{"compound": "CuAl", "space_group": "P4/mmm", "system": "on the lattice of TiAl", "method": "SevenNet-0 (machine-learned potential)", "minimum optical phonon frequency ω_min at the Γ point (imaginary modes negative) [cm⁻¹]": 69.73}
{"compound": "BInPSb", "space_group": "R3m, No. 160", "method": "PBE+D3(BJ)", "minimum optical phonon frequency ω_min at the Γ point (imaginary modes negative) [cm⁻¹]": 66.13}